First-principles data

| crystal | system | theory | remark | base-10 logarithm of the equilibrium fractional coverage of the intact adsorbate at 250 °C, without reactions |
|---|---|---|---|---|
| amorphous SiO2 with 4.1×10¹⁴ OH/cm² | MoO2Br2 adsorbed, 1.45 nm² cell, gas at 10 Pa | transition-state theory on optB88-vdW//r²SCAN+rVV10 | not checked against measurements; one patch of a glass that a learned potential made; the slab has a lower form | -4.4 |